We ran DFT (r2SCAN) on LiNaBi2Te4 [P2/m] and found that its bulk modulus is 31 GPa.